First-principles data

With PBEsol on HSE06 geometries, we obtain for a complex of interstitial H and substitutional N on the O site (Hᵢ–N_O) in polar orthorhombic HfO₂ (Pca2₁) (charge +1, spin 1/2, on the O site with 3 Hf at a mean 2.10 Å, about C1 symmetry, nucleus: Hf with 6 O at 2.05 to 2.20 Å, 1 N at 2.13 Å and 1 H at 2.56 Å, 2.13 Å from the atom with the most spin) (remark: this charge is never the stable one; the electron may be partly the host's own) a spin-up minus spin-down electron count in the atom's Voronoi cell of -0.002 electrons.
With DD-PBE0 on HSE06 geometries, we obtain for a complex of interstitial F and substitutional B on the Si site (Fᵢ–B_Si) in 4H-SiC (P6₃mc) (4H polytype, charge -1, spin 1/2, on the quasi-cubic site of Si, about C1 symmetry, nucleus: Si with 4 C at 1.80 to 1.91 Å, 1.8 Å from the atom with the most spin) (remark: this charge is never the stable one) a spin-up minus spin-down electron count in the atom's Voronoi cell of 0.048 electrons.